Calculated properties

Calculations on Nb2WMoSe8 (Pmm2) (-2.25% uniaxial strain along [001]) with r2SCAN+D3(BJ) yield a longest W bond length in the first coordination shell of 2.554 Å and an average lateral strain of 0.445 %.
Calculations on WMoSe4 (Pmmn) with PBE+D3(BJ) yield a longest W bond length in the first coordination shell of 2.533 Å.
Calculations on WRe7 (Pmmm) (+1.5% uniaxial strain along [100]) with PBEsol yield a longest W bond length in the first coordination shell of 2.795 Å and an average lateral strain of -0.429 %.
With r2SCAN, we obtain for HfWTi2Si4 (Pm) (+3% (010) biaxial strain) a longest W bond length in the first coordination shell of 2.791 Å and a lattice strain Δd/d0 of the (010) planes of -2.815 %.
Calculations on NbW3S7Se (Pm) (-2% (001) biaxial strain) with PBE+D3(BJ) yield a longest W bond length in the first coordination shell of 2.528 Å and a lattice strain Δd/d0 of the (001) planes of 0.604 %.
With PBE, we obtain for WMo2 (Fmmm) a longest W bond length in the first coordination shell of 2.750 Å.
Calculations on WTeMo2O12 (Cm) (-1% (001) biaxial strain) with PBEsol yield a longest W bond length in the first coordination shell of 2.118 Å and a lattice strain Δd/d0 of the (001) planes of 0.600 %.
Calculations on W2MoO9 (Cmmm) (+1% (010) biaxial strain) with PBE yield a longest W bond length in the first coordination shell of 1.936 Å and a lattice strain Δd/d0 of the (010) planes of -0.316 %.
With r2SCAN, we obtain for Ti2W3 (Fmmm) (-2.25% (010) biaxial strain) a longest W bond length in the first coordination shell of 2.778 Å and a lattice strain Δd/d0 of the (010) planes of 2.212 %.
With PBEsol, we obtain for HfW2TiO8 (Pm) (-2% uniaxial strain along [010]) a longest W bond length in the first coordination shell of 2.072 Å and an average lateral strain of 0.616 %.
Calculations on NbW2Si6 (Fmmm) (-1% uniaxial strain parallel to [001]) with PBEsol yield a longest W bond length in the first coordination shell of 2.651 Å and an average lateral strain of 0.138 %.
Calculations on HfTiW2Mo2 (Imm2) (+1% (001) biaxial strain) with PBEsol yield a longest W bond length in the first coordination shell of 2.675 Å and a lattice strain Δd/d0 of the (001) planes of -1.097 %.
With PBEsol, we obtain for TiW (Cmmm) (-2% (001) biaxial strain) a longest W bond length in the first coordination shell of 2.734 Å and a lattice strain Δd/d0 of the (001) planes of 2.221 %.
Calculations on TiWNi4 (C2/m) (-2% (010) biaxial strain) with PBE yield a longest W bond length in the first coordination shell of 2.829 Å and a lattice strain Δd/d0 of the (010) planes of 2.941 %.
Calculations on TiTaWSi6 (P2) (-1.5% uniaxial strain parallel to [001]) with r2SCAN yield a longest W bond length in the first coordination shell of 2.727 Å and an average lateral strain of 0.222 %.
Calculations on TiW2NbO8 (Pmmm) (+2% uniaxial strain parallel to [010]) with r2SCAN yield a longest W bond length in the first coordination shell of 2.052 Å and an average lateral strain of -0.428 %.
With r2SCAN, we obtain for WTi3O8 (C2/m) (-1% (001) biaxial strain) a longest W bond length in the first coordination shell of 1.971 Å and a lattice strain Δd/d0 of the (001) planes of 1.341 %.
Calculations on Na6SiWO8 (P2) (+1% (100) biaxial strain) with PBEsol yield a longest W bond length in the first coordination shell of 1.879 Å and a lattice strain Δd/d0 of the (100) planes of -0.509 %.
With r2SCAN+D3(BJ), we obtain for WReS4 (P21/m) (at 3 GPa) a longest W bond length in the first coordination shell of 2.747 Å and a volumetric change of -5.471 %.
Calculations on WMo2ReS8 (Pmm2) (-1.5% uniaxial strain parallel to [001]) with PBE+D3(BJ) yield a longest W bond length in the first coordination shell of 2.403 Å and an average lateral strain of 0.269 %.
With PBEsol, we obtain for W2RhCo5 (Amm2) (+3% (100) biaxial strain) a longest W bond length in the first coordination shell of 2.754 Å and a lattice strain Δd/d0 of the (100) planes of -1.971 %.
Calculations on WGeSi2O8 (C2/m) (+1% uniaxial strain parallel to [010]) with PBEsol yield a longest W bond length in the first coordination shell of 1.979 Å and an average lateral strain of -0.293 %.
With PBEsol, we obtain for W2MoSi6 (C222) (+1% (001) biaxial strain) a longest W bond length in the first coordination shell of 2.689 Å and a lattice strain Δd/d0 of the (001) planes of -0.624 %.
With PBEsol, we obtain for Nb2W3 (Fmmm) (+1.5% (001) biaxial strain) a longest W bond length in the first coordination shell of 3.238 Å and a lattice strain Δd/d0 of the (001) planes of -1.488 %.